| formula | symmetry | case | method | average electron effective mass [m_0] |
|---|---|---|---|---|
| Tl4Cl7 | R-3m | at 4 GPa | DFT-PBEsol | 0.31 |